Computed values

AlIn6, thin (100)-oriented layer, with a thickness of about 12 Å | DFT (PBEsol) | density of states within about 0.2 eV of the Fermi energy: 0.493 states/eV per atom
Pd2CaGe2(1 0 0) surface in I4/mmm, tetragonal, t_film = 8.5 Å | r2SCAN meta-GGA | density of states within about 0.2 eV of the Fermi energy: 0.519 states/eV per atom
PtGe2 in Pnnm, (010) surface, 9.4 Å film | DFT (PBE) | density of states within about 0.2 eV of the Fermi energy: 0.566 states/eV per atom
δ′-Ti2N in I41/amd, (110) surface, 4.4 Å film | DFT (PBE) | density of states within about 0.2 eV of the Fermi energy: 1.231 states/eV per atom